compound  system  theory  remark  average energy above EV of the second-lowest majority-spin V d-derived level in the CB [eV]  lower band edge of the next-to-lowest majority-spin V d level inside the conduction band, above EV [eV]  upper edge of the second-lowest majority-spin V d resonance in the conduction band relative to the VBM [eV]  filling fraction of the second-lowest V d level in the conduction band for the majority spin [%]  V site projection of the second-lowest spin-majority V d-derived conduction-band state [%]
β-Ga2O3 (space group C2/m) doped with 6.3×10²⁰ cm⁻³ V substituting for 1.67% of the Ga  periodically repeated neutral dopants, site with 6 O neighbors, r2SCAN lattice constants of the pristine host, no SOC  LAK on r2SCAN geometries  not checked against measurements  5.84  5.57  6.21  0.0  48